Computed values

PdNiCu4 in P4/mmm / HSEsol+SOC / calculated band gap 0.00 eV